Task: estimate the r²SCAN result for K2Cu(SeO4)2·6H2O Tutton's salt.
Answer: Pugh's ratio B/G 2.38, longitudinal sound velocity vL 3.89 km/s, transverse elastic wave velocity vt 2.02 km/s, average sound speed v_avg 2.26 km/s, θD 302 K and minimum lattice thermal conductivity 0.89 W/(m·K)

Q: What does r2SCAN+U give for cubic Fe3ZnSr4O12 (Im-3m) (remark: metallic, and in good metals electrons carry most of the heat)?
A: The Pugh's ratio B/G is 1.70, the longitudinal sound velocity vL is 6.79 km/s, the transverse elastic wave velocity vt is 3.90 km/s, the average sound speed v_avg is 4.33 km/s, the θD is 572 K and the minimum lattice thermal conductivity is 1.6 W/(m·K).

Task: estimate the r²SCAN result for orthorhombic Al5Ag7Ba (Imm2) (remark: metallic, and in good metals electrons carry most of the heat).
Answer: Pugh's ratio B/G 2.81, longitudinal sound velocity vL 4.12 km/s, transverse elastic wave velocity vt 2.02 km/s, average sound speed v_avg 2.27 km/s, θD 255 K and minimum lattice thermal conductivity 0.64 W/(m·K)

Q: What does r²SCAN give for SrLaTa2O3N3 (P1)?
A: The Pugh's ratio B/G is 1.80, the longitudinal sound velocity vL is 5.87 km/s, the transverse elastic wave velocity vt is 3.32 km/s, the average sound speed v_avg is 3.69 km/s, the θD is 464 K and the minimum lattice thermal conductivity is 1.2 W/(m·K).